Simulation summary

Q: What does r2SCAN give for NbAuAl (I4mm)?
A: The resistivity times mean free path along worst axis is 26.5 ×10⁻¹⁶ Ω m².

Task: estimate the r2SCAN result for Ba2PdAu4Ge3 (P-4m2).
Answer: resistivity times mean free path along worst axis 51.2 ×10⁻¹⁶ Ω m²